Calculated properties

MgCd3S4 in P-43m
functional: WC
volume: 24 Å³/atom